Within DFT (LDA), the (1 1 1) surface of fluorite-type cobalt disilicide (space group Fm-3m) (12.3 Å thick film) is found to have a density of states within about 0.2 eV of the Fermi level of 0.521 states/eV per atom.
Within DFT (LDA), a 2D form of rhombohedral indium(III) sulfide (In2S3) (space group R-3m) (2-layer) is found to have an ionization potential of 6.77 eV.
A S_F center in cubic Ca3 F8 Pb1 (space group Pm-3m) (1/16 substitution) was studied in DFT-PBE, where its lattice constant a equals 5.742 Å, its mean distance from the doped site to its 10 nearest neighbours equals 2.854 Å and its change in volume per atom equals 5.315 %.
A Vac_Se^0 center (site 6 of 7) in monoclinic Pt3 S1 Se7 Ti1 (space group Pm) (24-atom supercell, referenced to the pure elements) was studied in PBE+D3(BJ), where its formation energy equals 1.96 eV.
trigonal As1 In6 P3 Sb2 (space group P31m) was studied in SevenNet-0 (machine-learned potential), where its formation energy equals -0.15 eV per atom.
The (110) surface of Cu4Zn (space group I4/m) (8.2 Å film) was studied in PET-MAD-S 1.6 (machine-learned potential), where its surface energy equals 1.92 J/m².
A sheet of Bi2Te3 (space group R-3m) (2 layers) was studied in PBE0@PBE, where its calculated smallest direct gap equals 1.363 eV. Experimentally, bulk Bi2Te3 (R-3m) has a smallest direct gap of 0.18 eV.
Within DFT-PBE, the (10-10) surface of hexagonal tantalum nitride (TaN) (space group P6_3/mmc) (7.5 Å thick film) is found to have a density of states within about 0.2 eV of the Fermi level of 0.447 states/eV per atom.
Within DFT-r2SCAN, a W_Ta^0 center in trigonal Mo1 P3 Ta1 W1 (space group P3m1) (24-atom supercell, referenced to the pure elements) is found to have a formation energy of 1.06 eV.
ScTaO4 (space group Cmc21) was studied in DFT-PBE (remark: doubtful: it includes the strain energy of another functional's geometry), where its formation energy equals -3.12 eV per atom.
A S_i^0 center in trigonal ordered MoS1.5Se0.5 (space group P3m1) (24-atom supercell, referenced to the pure elements) was studied in PBE+D3(BJ), where its formation energy equals 2.62 eV.
The (1 1 0) surface of tetragonal Ag2 Cd1 Li1 (space group P4/mmm) (6.8 Å thick film) was studied in DFT-PBEsol, where its density of states within about 0.2 eV of the Fermi level equals 0.380 states/eV per atom.